Simulation summary

crystal, case, functional, remark, result
complex formation equilibrium [Ru(H₂O)₆]³⁺ + C₂H₂O₂S²⁻ ⇄ [Ru(C₂H₂O₂S)(H₂O)₄]⁺ + 2 H₂O in aqueous medium, "ligand, in any protonation state: thioglycolate", ωB97M-V/C-PCM//B3LYP-D4 with no outer waters, the same calculation in ωB97M-V/SMD missed its lab check, log stability constant (log₁₀ K) at 25 °C 59.2
gas-phase reaction Mo(NtBu)2Br2 → Mo(NtBu)2Br + Br, -, ωB97M(2)//PBE0-D3(BJ), -, BDE_298 360.7 kJ mol⁻¹
oxygen vacancy in amorphous In–Ga–Zn–O (In:Ga:Zn = 3:1:1), 168-atom sample no. 4, HSE06 (relaxed in HSE06), a learned potential made the glass; not checked against measurements, "Em (long-range, from the deepest site), q = +2 1.18 eV"
a single Mo adatom on Cu(100) with Ga in a quarter of its top layer, -, transition-state theory on PBEsol with r2SCAN+rVV10's prefactor, "not checked against measurements; the adatom is metastable, as it's lower once it enters or rearranges the surface; the added element's arrangement is assumed; the prefactor is assumed, and may be tenfold off", rate per path of the adatom exchange mechanism with a surface-layer atom at 25 °C 28000 s⁻¹; rate per path of the adatom exchange mechanism with a surface-layer atom at 100 °C 1.1e+06 s⁻¹; rate per path of the adatom exchange mechanism with a surface-layer atom at 250 °C 7.4e+07 s⁻¹; rate per path of the adatom exchange mechanism with a surface-layer atom at 400 °C 7.6e+08 s⁻¹
(2×2)-O_hcp/Ru(0001) at θ_O = 0.25, "surface Ru atom (bonded to O and 9 Ru, and to O of the adsorbate; 1.1 Å below the adsorbate-free surface's top heavy atom; one of 2 alike) beside intact adsorbed O3, coverage 0.99 per nm²", r2SCAN+rVV10, "at best metastable, as a reacted form is lower", r(Ru-O) 2.02 Å; smallest bonded Ru–Ru distance 2.54 Å; longest Ru–Ru bond length 2.87 Å; Ru–O(ads) bond length 2.09 Å
amorphous InGaZnO_x (In/Ga/Zn molar ratio 2/2/1), "O atom (bonded to 2 In, 1 Ga and 1 Zn; 3.43 Å from the defect) at interstitial H (charge +1; as a hydroxyl; nearest metals Zn at 2.4 Å, In at 2.6 Å, In at 2.7 Å, Zn at 2.8 Å and Ga at 2.9 Å)", DFT-r2SCAN, such values missed their lab check; a learned potential made the glass, C_Q(¹⁷O) -3.35 MHz; EFG asymmetry parameter η 0.59
a-Ta₂O₅ (4.7 OH/nm²), "reaction O-[C4H12NSi]* + MoO2Cl2 → O-MoOCl2(O[C4H12NSi])* at a full inhibitor layer of bis(dimethylamino)dimethylsilane (bound by SiMe2(NMe2)2 + H* → SiC4H12N* + C2H7N; 3.1 per nm²), 1.27 nm² cell, gas at 10 Pa", transition-state theory on r2SCAN+rVV10, not checked against measurements; one patch of a glass that a learned potential made; the slab has a lower form; with estimated vibrations, "log10 of the pre-exponential factor for the reaction from the adsorbed state in s⁻¹ at 400 °C 13.2; log k (base 10, k in s⁻¹) for the surface reaction from the adsorbed state at 400 °C -3.5"
a-SiO₂ (4.1 OH/nm²), "Si atom (in a molecule with no bond to the surface; bonded to 3 C and Cl) of intact adsorbed SiMe3Cl, coverage 0.69 per nm²", r2SCAN ΔSCF on r2SCAN+rVV10 geometries, "not checked against measurements; one small patch, and a learned potential made the glass; the surface is metastable, as it has a lower form", ΔEB(Si 2p3/2) relative to Si bound to one Cl and 3 C in gaseous (CH3)3SiCl -0.14 eV; initial-state part of the Si 2p3/2 shift (relative to Si bonded to 3 C and Cl in gaseous SiMe3Cl) 0.55 eV; final-state (screening) part of the Si 2p3/2 shift (relative to Si bonded to 3 C and Cl in gaseous SiMe3Cl) -0.69 eV
gaseous NbF5(NH3), name: amminepentafluoroniobium, B2GP-PLYP-D3(BJ)//ωB97X-D3(BJ), not checked against measurements, ionization energy without geometry relaxation 13.40 eV; adiabatic ionization energy (AIE) with the cation as a loose complex of fragments 10.53 eV; vertical electron affinity (VEA) 0.45 eV; electron affinity (adiabatic) 1.29 eV; anion vertical electron detachment energy (VEDE) 1.92 eV
glassy HfO₂, "reaction Hf-O + NH3 → Hf-NH2 + H-O of one molecule with one Hf-O bond, at one 1.92 Å bond picked for a low transition state and for a low product, with the attacked Hf bonded to 7 O, and the leaving O to 2 Hf at an angle of 113° to the bond", r2SCAN+rVV10, not checked against measurements; a learned potential made the glass; other bonds change too; the search is unsure in glasses with a metal, relative energy ΔE of the reactant complex (free gas + empty glass = 0) -0.69 eV
decomposition of adsorbed Ta(N(CH₃)₂)(NH₃) to adsorbed Ta(NH₃) and N(CH₃)₂ on the nitrogen-terminated (101̄1) surface of ε-TaN, -, harmonic transition-state theory on optB88-vdW//rev-vdW-DF2, the same calculation in rev-vdW-DF2 missed its lab check on barriers, "200 °C forward rate constant, log10(k/s⁻¹) 3.8; 300 °C forward rate constant, log10(k/s⁻¹) 5.3; 400 °C forward rate constant, log10(k/s⁻¹) 6.4; base-10 logarithm of the per-site reverse rate constant in s⁻¹ at 300 °C and unit coverages 6.0"
ZB GaN containing 8.33% neodymium (cation basis), "stress-free, one quasi-random Ga44Nd4N48 cell", r2SCAN+rVV10, -, "mean Ga charge state from Bader partitioning, positive for electron loss 1.64 e; mean Nd charge state from Bader partitioning, positive for electron loss 1.87 e; mean N charge state from Bader partitioning, positive for electron loss -1.66 e"